DFT results

compound, symmetry, method, modulus of rigidity (G) [GPa], Young's modulus [GPa]
weberite-type TaLa3O7, Cmcm, DFT (r2SCAN), 72, 183
TiLi2N2, Pmma, DFT (r2SCAN), 65, 163
YK2Te3, P2/m, DFT (r2SCAN), 12, 30
cubic Gd2Ge2O7, -, DFT (r2SCAN), 116, 295
TaInF8, Cmmm, r2SCAN+rVV10, 31, 78
V2SnO6, P-31m, DFT (r2SCAN), 113, 291
PtPdBa2, P21/m, DFT (r2SCAN), 16, 43
W12IrAl7O48, P1, DFT (r2SCAN), 39, 93
Te3SO12, P-1, r2SCAN+D4, 52, 117
Hf2MgYbS6, C2/m, DFT (r2SCAN), 35, 86
KNaSr4Ti4Ta2N12, P4/nmm, DFT (r2SCAN), 54, 141
Hf7YS12, C2/m, DFT (r2SCAN), 49, 122